an isolated neutral S–Ta atom pair (lowest electronic state found, relative to the separate atoms) was studied in scalar-relativistic CCSD(T) (remark: not checked against measurements; lacks spin-orbit coupling, which matters here), where its interatomic potential energy U(r) at r = 1.6 Å equals 3.064 eV, its interatomic potential energy U(r) at r = 1.8 Å equals -3.309 eV and its interatomic potential energy U(r) at r = 2 Å equals -5.457 eV.
an isolated pair of neutral Fe and Sr atoms (lowest electronic state found, relative to the separate atoms) was studied in scalar-relativistic r2SCAN (remark: not checked against measurements), where its interatomic potential energy U(r) at r = 1.2 Å equals 39.12 eV, its interatomic potential energy U(r) at r = 1.3 Å equals 24.06 eV, its interatomic potential energy U(r) at r = 1.4 Å equals 14.73 eV, its interatomic potential energy U(r) at r = 1.5 Å equals 8.908 eV, its interatomic potential energy U(r) at r = 1.6 Å equals 5.132 eV and its interatomic potential energy U(r) at r = 1.8 Å equals 1.656 eV.
an isolated neutral V–Zr atom pair (lowest electronic state found, relative to the separate atoms) was studied in scalar-relativistic PBE0 (remark: not checked against measurements), where its interatomic potential energy U(r) at r = 1.2 Å equals 38.28 eV, its interatomic potential energy U(r) at r = 1.3 Å equals 21.89 eV, its interatomic potential energy U(r) at r = 1.4 Å equals 11.73 eV, its interatomic potential energy U(r) at r = 1.5 Å equals 5.540 eV, its interatomic potential energy U(r) at r = 1.6 Å equals 1.720 eV and its interatomic potential energy U(r) at r = 1.8 Å equals -1.309 eV.
Within scalar-relativistic LDA, an isolated neutral Li–Si atom pair (lowest electronic state found, relative to the separate atoms) (remark: not checked against measurements) is found to have an interatomic potential energy U(r) at r = 0.25 Å of 694.7 eV, an interatomic potential energy U(r) at r = 0.3 Å of 497.2 eV, an interatomic potential energy U(r) at r = 0.35 Å of 367.6 eV, an interatomic potential energy U(r) at r = 0.4 Å of 273.9 eV, an interatomic potential energy U(r) at r = 0.45 Å of 205.0 eV and an interatomic potential energy U(r) at r = 0.5 Å of 154.2 eV.
Within scalar-relativistic LDA, an isolated neutral Mg–Mo atom pair (lowest electronic state found, relative to the separate atoms) (remark: not checked against measurements) is found to have an interatomic potential energy U(r) at r = 1.1 Å of 63.11 eV, an interatomic potential energy U(r) at r = 1.2 Å of 41.30 eV, an interatomic potential energy U(r) at r = 1.3 Å of 27.15 eV, an interatomic potential energy U(r) at r = 1.4 Å of 18.18 eV, an interatomic potential energy U(r) at r = 1.5 Å of 12.54 eV and an interatomic potential energy U(r) at r = 1.6 Å of 8.946 eV.
Within scalar-relativistic CCSD(T), a free pair of neutral beryllium atoms (lowest electronic state found, relative to the separate atoms) (remark: not checked against measurements) is found to have an interatomic potential energy U(r) at r = 0.25 Å of 331.0 eV, an interatomic potential energy U(r) at r = 0.3 Å of 230.2 eV, an interatomic potential energy U(r) at r = 0.35 Å of 164.2 eV, an interatomic potential energy U(r) at r = 0.4 Å of 119.9 eV, an interatomic potential energy U(r) at r = 0.45 Å of 89.67 eV and an interatomic potential energy U(r) at r = 0.5 Å of 68.68 eV.
Within scalar-relativistic ωB97M-V, an isolated neutral Zn–As atom pair (lowest electronic state found, relative to the separate atoms) (remark: not checked against measurements) is found to have an interatomic potential energy U(r) at r = 0.6 Å of 868.1 eV, an interatomic potential energy U(r) at r = 0.7 Å of 507.5 eV, an interatomic potential energy U(r) at r = 0.8 Å of 296.8 eV, an interatomic potential energy U(r) at r = 0.9 Å of 171.9 eV, an interatomic potential energy U(r) at r = 1 Å of 103.1 eV and an interatomic potential energy U(r) at r = 1.1 Å of 64.14 eV.
an isolated neutral Y–Ag atom pair (lowest electronic state found, relative to the separate atoms) was studied in scalar-relativistic MP2 (remark: not checked against measurements), where its interatomic potential energy U(r) at r = 0.3 Å equals 10859.9 eV, its interatomic potential energy U(r) at r = 0.4 Å equals 5218.6 eV, its interatomic potential energy U(r) at r = 0.45 Å equals 3673.4 eV, its interatomic potential energy U(r) at r = 0.5 Å equals 2667.5 eV, its interatomic potential energy U(r) at r = 0.6 Å equals 1522.2 eV and its interatomic potential energy U(r) at r = 0.7 Å equals 913.9 eV.
an isolated pair of neutral Ar and Sc atoms (lowest electronic state found, relative to the separate atoms) was studied in scalar-relativistic ωB97M-V (remark: not checked against measurements), where its interatomic potential energy U(r) at r = 0.5 Å equals 851.2 eV, its interatomic potential energy U(r) at r = 0.6 Å equals 517.4 eV, its interatomic potential energy U(r) at r = 0.7 Å equals 330.9 eV, its interatomic potential energy U(r) at r = 0.8 Å equals 207.7 eV, its interatomic potential energy U(r) at r = 0.9 Å equals 131.5 eV and its interatomic potential energy U(r) at r = 1 Å equals 88.25 eV.
Within scalar-relativistic ωB97M-V, an isolated pair of neutral Br and Ru atoms (lowest electronic state found, relative to the separate atoms) (remark: not checked against measurements) is found to have an interatomic potential energy U(r) at r = 2.2 Å of -3.173 eV.
an isolated neutral Sc–Re atom pair (lowest electronic state found, relative to the separate atoms) was studied in scalar-relativistic Hartree-Fock (remark: not checked against measurements), where its interatomic potential energy U(r) at r = 0.3 Å equals 8897.8 eV, its interatomic potential energy U(r) at r = 0.35 Å equals 5947.0 eV, its interatomic potential energy U(r) at r = 0.4 Å equals 4075.8 eV, its interatomic potential energy U(r) at r = 0.45 Å equals 2852.8 eV, its interatomic potential energy U(r) at r = 0.5 Å equals 2048.5 eV and its interatomic potential energy U(r) at r = 0.6 Å equals 1128.9 eV.
Within scalar-relativistic r2SCAN, an isolated pair of neutral B and Cu atoms (lowest electronic state found, relative to the separate atoms) (remark: not checked against measurements) is found to have an interatomic potential energy U(r) at r = 0.8 Å of 52.53 eV, an interatomic potential energy U(r) at r = 0.9 Å of 30.83 eV, an interatomic potential energy U(r) at r = 1 Å of 18.23 eV, an interatomic potential energy U(r) at r = 1.1 Å of 10.45 eV, an interatomic potential energy U(r) at r = 1.2 Å of 5.455 eV and an interatomic potential energy U(r) at r = 1.3 Å of 2.212 eV.
an isolated neutral Zn–Au atom pair (lowest electronic state found, relative to the separate atoms) was studied in scalar-relativistic CCSD(T) (remark: not checked against measurements), where its interatomic potential energy U(r) at r = 0.9 Å equals 298.4 eV, its interatomic potential energy U(r) at r = 1 Å equals 187.8 eV, its interatomic potential energy U(r) at r = 1.1 Å equals 120.1 eV, its interatomic potential energy U(r) at r = 1.2 Å equals 76.28 eV, its interatomic potential energy U(r) at r = 1.3 Å equals 48.15 eV and its interatomic potential energy U(r) at r = 1.4 Å equals 30.16 eV.
an isolated neutral Rb–Tc atom pair (lowest electronic state found, relative to the separate atoms) was studied in scalar-relativistic PBE0 (remark: not checked against measurements), where its interatomic potential energy U(r) at r = 0.8 Å equals 485.8 eV, its interatomic potential energy U(r) at r = 0.9 Å equals 307.1 eV, its interatomic potential energy U(r) at r = 1 Å equals 194.9 eV, its interatomic potential energy U(r) at r = 1.1 Å equals 124.4 eV, its interatomic potential energy U(r) at r = 1.2 Å equals 80.29 eV and its interatomic potential energy U(r) at r = 1.3 Å equals 52.57 eV.
an isolated neutral Mn–Ru atom pair (lowest electronic state found, relative to the separate atoms) was studied in scalar-relativistic CCSD(T) (remark: not checked against measurements), where its interatomic potential energy U(r) at r = 0.8 Å equals 297.9 eV, its interatomic potential energy U(r) at r = 0.9 Å equals 172.5 eV, its interatomic potential energy U(r) at r = 1 Å equals 101.6 eV, its interatomic potential energy U(r) at r = 1.1 Å equals 59.67 eV, its interatomic potential energy U(r) at r = 1.2 Å equals 34.32 eV and its interatomic potential energy U(r) at r = 1.3 Å equals 19.24 eV.
an isolated neutral V–I atom pair (lowest electronic state found, relative to the separate atoms) was studied in scalar-relativistic PBE0 (remark: not checked against measurements), where its interatomic potential energy U(r) at r = 1.3 Å equals 51.62 eV, its interatomic potential energy U(r) at r = 1.4 Å equals 34.52 eV, its interatomic potential energy U(r) at r = 1.5 Å equals 22.69 eV, its interatomic potential energy U(r) at r = 1.6 Å equals 14.41 eV, its interatomic potential energy U(r) at r = 1.8 Å equals 4.584 eV and its interatomic potential energy U(r) at r = 2 Å equals -0.137 eV.